Computed values

Q: What does r2SCAN+rVV10 shifted to the HSE06 gap give for Br1 F6 Hg1 P1 (P1, no. 1)?
A: The optical absorption edge at 1 μm⁻¹ (direct transitions only) is 3.70 eV, the theoretical energy difference ΔE (absorption onset minus band gap) is 0.46 eV, the optical absorption edge at 10 μm⁻¹ (direct transitions only) is 3.92 eV, the optical absorption coefficient for vertical transitions at a wavelength of 589 nm is 0.00 per μm and the photovoltaic efficiency limit of a 0.5 μm film from direct optical transitions is 0.7 %.